Compound; Symmetry; Theory; Phonon thermal conductivity κ_ph in the direction where it is highest, from the Boltzmann equation with r2SCAN at room temperature [W m⁻¹ K⁻¹]
Cs3BAsP; Cc; r²SCAN; 0.41